Formula & Space group & Case & Theory & Remark & Result \\
\hline
amorphous In-Ga-Zn oxide (In:Ga:Zn = 4:1:1) & - & O atom (neighbours In at 2.08 Å (which has 4 O), In at 2.11 Å (6 O), Zn at 2.11 Å (4 O), In at 2.25 Å (6 O); 2.93 Å from the defect) at an O vacancy holding one H (charge 0; as H on metal; the missing O was bonded to 3 In and 1 Ga; nearest metals In at 1.8 Å, In at 1.9 Å, In at 2.5 Å, In at 3.3 Å and In at 3.4 Å) & LAK on r²SCAN geometries & a learned potential made the glass; it may ionize in a larger cell; this form is never the stable one in HSE06 & l = 0 component of the spin population in the atom's PAW augmentation sphere 0.008 electrons; on-site p spin magnetisation within the PAW radius 0.084 electrons \\
α-aluminium oxide & No. 167 & chlorine-vacancy pair (ClO–VAl), charge -1, spin 1/2, about C1 symmetry, nucleus: Cl with 3 Al at 2.18 to 2.37 Å, part of the defect, 2.63 Å from the atom with the most spin & PBEsol on HSE06 geometries & - & quadrupolar coupling constant C_Q of chlorine-35 16.5 MHz; ∫(ρ↑ − ρ↓) dV over the atom's Voronoi cell 0.093 electrons \\
gaseous bis(1-dimethylamino-2-methyl-2-propoxo)germanium (Ge(dmamp)2) & - & N atom (bonded to 3 C), gas phase, single molecule & r²SCAN+rVV10 & - & bond distance R(N–C) 1.46 Å \\
4H-SiC & P63mc & O on C's site next to P on C's site, in its lowest form at each charge & hybrid DFT (HSE06) & the pair may not be bound; not checked against measurements & relaxation volume at charge +3, Fermi level at the top of the valence band 11.3 Å^3; charge-state +3 relaxation volume, Fermi level pinned to the conduction band edge 12.4 Å^3; linear strain dependence of the formation energy under in-plane biaxial tension on (001), defect charge +3, Fermi level pinned at the valence band edge -442 meV/%; strain derivative of the defect formation energy for uniaxial stress along [100] (tensile strain positive), charge state +3, E_F at the VBM, minimum over defect orientations -191 meV/%; max ∂E_form/∂ε for [100] uniaxial stress, tension positive, maximum taken over orientations, charge state q = +3, ε_F = VBM -142 meV/% \\
one phosphorus atom incorporated on the silicon sublattice in the outermost plane of the silicon-terminated (111) face of CoSi2 & - & - & RPBE on rescaled rev-vdW-DF2 geometries & the same calculation in rev-vdW-DF2 missed its lab check on pure metals; the thin clean slab is slightly more stable with its upper planes slid & E_subst for P replacing Si, with μ(P) = E(PH3, gas) − (3/2)E(H2, gas) and μ(Si) = E(solid Si) per atom -0.53 eV; segregation energy relative to the equivalent site 6.1 Å below the surface (negative if this site is favored) -0.79 eV \\
the reaction AlH2Br* → AlHBr* + H* on Mo(110) & - & - & harmonic transition-state theory on RPBE//rev-vdW-DF2 & a bond is so stretched that an adsorbate may be little more than its pieces & log10(k_rev/s⁻¹) at 300 °C, per site at unit coverages 13.1 \\
acetylacetone (enol) adsorbed on Si(100)-(2×1), with one OH and one H on each dimer, and every OH on the same side of the row & - & coverage 0.85 per nm², reacted: 1 of its O on 1 Si, 1 of its C on 1 Si, inserted into a surface bond, and in the surface 1 Si-Si bond opened & rev-vdW-DF2//r²SCAN+rVV10 & not checked against measurements; other products may be lower & reactive adsorption energy E_ads vs. gas-phase adsorbate (more negative = stronger binding) -1.06 eV \\
tetragonal perovskite barium titanium oxide & - & ruthenium atom occupying a titanium lattice site (RuTi) & hybrid DFT (HSE06) & the perfect host is probably unstable at 0 K; less sure for a partly filled d or f shell; the host's gap is unsure & (-/2-) thermodynamic transition level above the valence band edge 2.38 eV; (-/2-) thermodynamic transition level below the conduction band edge 0.99 eV \\
Si0.5Ge0.5(100)-(2×1) surface, each dimer atom capped by one H & - & etch step Cl2(g) → Cl (on a further Si) + Cl (on a further Si), with the surface's Ge-Si and Ge-Si parted (the first reaction of Cl2 near the Ge-Ge back bond of (*Ge)2(*SiH)GeH), surface area of 1.22 nm² per cell & rev-vdW-DF2//r²SCAN+rVV10 & r2SCAN+rVV10 missed its lab check on barriers; a lower path may exist; another bond may react more easily; one random arrangement of the alloy; the path was followed in a higher electronic state & activation energy from the adsorbed state 0.10 eV; TS energy relative to separated reactants -0.23 eV; reverse activation energy from an intermediate 1.62 eV \\
Cd2AuAg & No. 225 & relaxed using the r2SCAN functional & HSE06 + Boltzmann transport with a constant relaxation time & the same calculation in r2SCAN missed its lab check on Hall coefficients for a constant mean free path; the lattice has imaginary phonons at 295 K in one or more functionals & ordinary R_H at 295 K (low-field limit, negative if electron-like) 0.386 ×10⁻¹⁰ m³/C \\
aqueous conversion of [Zr(HPO4)(OH)2(H2O)3] (pentagonal bipyramidal, singlet, ligand bound by 2 phosphoryl O, protonated at phosphoryl O) to [Zr(H2PO4)(OH)3(H2O)2] (octahedral, singlet, ligand bound by 1 phosphoryl O, protonated at phosphoryl O ×2) & - & balanced by liquid water; ligand, in any protonation state: phosphate & ωB97M-V/SMD//B3LYP-D4 with no outer waters & not checked against measurements & ΔG° at 25 °C 0.2 kJ mol⁻¹ \\
vapor-phase elimination of atomic H from ZnH(NH2) to give Zn(NH2) & - & - & PBE0-D3(BJ)//ωB97X-D3(BJ) & not checked against measurements & bond dissociation energy D_0 3.33 eV \\
amorphous indium gallium zinc oxide with an atomic ratio of In:Ga:Zn = 1:1:2 & - & Ga atom (bonded to 4 O; 3.86 Å from the defect) at interstitial H (charge -1; as H on metal; nearest metals In at 1.8 Å, In at 1.9 Å, Zn at 2.2 Å, Zn at 2.9 Å and Zn at 3.2 Å) & HSE06 on r²SCAN geometries & such values missed their lab check; a learned potential made the glass; usually not the lowest form at this charge; includes a lasting rearrangement of the glass & nuclear quadrupole coupling constant C_Q of ⁷¹Ga -15.3 MHz \\
oxygen vacancy (V_O) close to the interface between amorphous Al2O3 and amorphous In3GaZn2O8 & - & 6.6 Å into the amorphous In3GaZn2O8 from interface 2, total charge 0, reaction: the O vacancy + H2 → 2 H on its cations & DFT (r2SCAN) & one path at one site in one model; the H2 is bound to the site; an end point may not be fully relaxed; more than one step, with one saddle converged; not checked against measurements & E_a,rev 1.05 eV \\
the aqueous cleavage of the Si-O bond of Si(OH)2-O in the ring Si(OH)2O(SiH2O)2 (a cluster model of strained SiO2) by HF2⁻ & - & 3 further explicit waters, etchant at 1 mol/L, associative path & ωB97M-V/SMD//B3LYP-D4 & this method missed its lab check & activation free energy at 25 °C (largest rise from the reactants or any earlier minimum) 38.4 kJ mol⁻¹; log10(k_Eyring/s⁻¹) per bond at 25 °C with 1 mol/L etchant 6.1; log_10 of the per-bond second-order Eyring rate constant (M⁻¹ s⁻¹) at 25 °C in the dilute limit 6.1 \\
amorphous ternary oxide containing indium and gallium in a mole ratio of 1 to 5 & - & metal with a share of the trapped electrons at interstitial H (charge -1; with two electrons trapped on metals) & LAK ΔSCF on r²SCAN geometries & not checked against measurements; a learned potential made the glass; without the cell's charged background, about 0.2 eV higher per unit of positive charge; some sites include a lasting rearrangement of the glass; most sites are probably less stable than at charge +1 & Ga 2p ⟨ΔE_b⟩ over 5 Ga sites (zero at the mean Ga binding energy of the film without defects) -0.59 eV; ΔE_B(Ga 2p) relative to the Ga average in the defect-free film (minimum of 5 Ga sites) -0.74 eV; XPS binding-energy shift of Ga 2p from the gallium average in the defect-free film (highest value among 5 sites where the probed atom is Ga) -0.31 eV; In 3d ⟨ΔE_b⟩ over 8 In sites (zero at the mean In binding energy of the film without defects) -0.40 eV; ΔE_B(In 3d) relative to the In average in the defect-free film (minimum of 8 In sites) -0.67 eV; XPS binding-energy shift of In 3d from the indium average in the defect-free film (highest value among 8 sites where the probed atom is In) -0.17 eV \\
gas-phase ion-pair formation e⁻ + V(NMe2)2 → V(NMe2)⁺ + NMe2⁻ + e⁻ & - & - & ωB97M-V//ωB97X-D3(BJ) & not checked against measurements & thermodynamic energy threshold E_thr at 0 K 8.77 eV \\
bare GaSb (110) substrate & - & - & HSE06 ΔSCF on r²SCAN+rVV10 geometries & the substrate's Ga line converged slowly; its calibration, in a metal, may not carry over & vacuum-referenced Ga 2p3/2 XPS binding energy of the interior component at a depth of roughly 5 Å (calibrated to a single measured peak) 1121.54 eV \\
gas-phase ligand-exchange reaction TiBr4 + SiCl4 → TiBr3Cl + SiBrCl3 & - & - & ωB97X-D3(BJ) & - & singlet TS entropy relative to isolated reactants (T = 298 K, p = 1 bar) -165.8 J/(mol K); zero-point vibrational energy contribution to the enthalpy of activation from separated reactants along the singlet path 1.5 kJ mol⁻¹ \\
reaction Ru(C6H6)(chd)* → Ru(cyclo[CH2CHCHCHCHCH])(C6H6)* + H* on Ru(0001) precovered with 10.1 H per nm² & - & 1.59 nm² cell, chd: 1,3-cyclohexadiene & harmonic transition-state theory on rev-vdW-DF2 & this method missed its lab check on clean surfaces' barriers; the search may have missed a lower arrangement of the layer; may be too fast, as any rise to the separated fragments isn't counted & log10(k_1/s⁻¹), forward step, T = 200 °C 1.5; log10(k_1/s⁻¹), forward step, T = 300 °C 3.4; log10(k_1/s⁻¹), forward step, T = 400 °C 4.8 \\
amorphous ternary oxide containing gallium and zinc in a mole ratio of 1 to 2 & - & O atom (bonded to 2 Ga and 2 Zn at 1.87 to 2.17 Å), quenched sample no. 2, free of defects & LAK on r²SCAN geometries & such values missed their lab check; a learned potential made the glass & ¹⁷O QCC (C_Q) -2.47 MHz \\
amorphous InGaZnO4 (a-InGaZnO4) & - & O atom (bonded to 2 In, 1 Ga and 1 Zn; 3.47 Å from the defect) at interstitial H (charge -1; as a hydroxyl; nearest metals Zn at 2.2 Å, Zn at 2.3 Å, Ga at 2.4 Å, In at 2.7 Å and In at 3.0 Å) & DFT (r2SCAN) & such values missed their lab check; a learned potential made the glass; it may ionize in a larger cell; metals trap two of the electrons, and in HSE06 such forms are almost never as stable as charge +1; includes a lasting rearrangement of the glass & ¹⁷O QCC (C_Q) -3.59 MHz; η (EFG) 0.69 \\
an O vacancy in amorphous Ga-Zn oxide (Ga:Zn = 2:1) & - & 168-atom sample no. 2, Fermi level at the conduction band minimum, against ½O2 & DD-PBE0 & a learned potential made the glass; not checked against measurements & sum of the lowest formation energy and the long-range migration barrier, charge +2 6.38 eV \\
rutile TiO2 & P42/mnm & Si on Ti's site & r²SCAN with HSE06 band edges & - & minimum stable charge state 0.00 e \\
pair of neutral F and Mg atoms in vacuum & - & lowest-energy electronic state found & scalar-relativistic r²SCAN & - & relative energy E_rel of the second-lowest vs. the lowest electronic configuration found at 0.5 Å 0.53 eV; relative energy E_rel of the second-lowest vs. the lowest electronic configuration found at 0.8 Å 0.37 eV \\
bare W(110) versus amorphous HfO2 with 6.7 OH per nm² & - & initial uptake of tetrakis(dimethylamido)hafnium after the inhibitor (dimethylamino)trimethylsilane (100 Pa; a layer with a one-molecule gap in each cell wherever it stays), precursor at 10 Pa & transition-state theory on r²SCAN+rVV10 (no better than guessing on published processes) & this method missed its lab check on sticking probabilities; first steps on ideal surfaces, not a film's selectivity; one patch of a glass that a learned potential made; this approach missed its lab check on selectivity; uptake on HfO2 is rough; uptake on W(110) may be too high & decadic logarithm of the uptake rate ratio r(W(110))/r(HfO2) at 150 °C 0.0; decadic logarithm of the uptake rate ratio r(W(110))/r(HfO2) at 250 °C 0.0 \\
the transition state of the gas-phase silylation VOCl3 + SiH4 → VO(SiH3)Cl2 + HCl & - & singlet path & ωB97X-D3(BJ) & - & forming H–Cl bond length 1.42 Å; Mayer bond order of the forming H-Cl bond 0.58 \\
gaseous NiF(OH)⁻ & - & doublet, anion of: fluoro(hydroxo)nickel & ωB97X-D3(BJ) & - & Hirshfeld charge on Ni -0.13 e; Hirshfeld charge on F -0.46 e; OH group charge (Hirshfeld) -0.42 e; Hirshfeld spin population ρ_spin(Ni) 0.93; Hirshfeld spin population ρ_spin(F) 0.03; Hirshfeld N_α − N_β for the hydroxo ligand 0.04 \\
Pt in place of one Al atom 2.7 Å below the Al-terminated γ-TiAl(110) surface & - & indices of the four-atom cell & rev-vdW-DF2 & - & height of Pt relative to the top atomic plane of the clean surface -2.80 Å; Pt displacement from the ideal lattice site 0.07 Å; Pt–Al nearest-neighbour distance 2.69 Å; Pt–Ti nearest-neighbour distance 2.83 Å; net Bader charge of Pt -2.63 e; greatest distance moved by a host atom 0.08 Å \\
B2 CdCa & - & relaxed using the r2SCAN functional & DFT-PBEsol & - & ballistic-limit conductance per cross-sectional area, current crossing the (001) plane 0.597 ×10¹⁵ S/m²; ballistic-limit conductance per cross-sectional area, current crossing the (110) plane 0.707 ×10¹⁵ S/m²; ballistic-limit conductance per cross-sectional area, current crossing the (111) plane 0.761 ×10¹⁵ S/m² \\
aqueous cleavage of the Si-O bond of SiH-O at a corner of the cage Si4O6, whose other corners bear H (a cluster model of hydrogen silsesquioxane) by water & - & neat H₂O, associative path, 3 added explicit H₂O & LC-ωPBE-D3(BJ)/SMD//B3LYP-D4 & this method missed its lab check & activation free energy at 25 °C (largest rise from the reactants or any earlier minimum) 49.0 kJ mol⁻¹; log10 of the per-bond transition state theory rate in s⁻¹ at 25 °C in pure H2O 4.2 \\
a parallel bilayer of WSe2 in AbA BcB stacking & - & at +1% biaxial strain, sites lettered from the bottom, anions in capitals & r²SCAN+rVV10 & not checked against measurements & valence band maximum at the Γ point with respect to the top-surface vacuum level -5.191 eV; wavefunction weight on layer 1 from the bottom at the valence band edge E_v 46 %; wavefunction weight on layer 2 from the bottom at the valence band edge E_v 54 %; conduction band edge at K with respect to the vacuum level above the slab -3.877 eV; contribution of layer 1 from the bottom to the conduction band minimum 100 %; contribution of layer 2 from the bottom to the conduction band minimum 0.00 % \\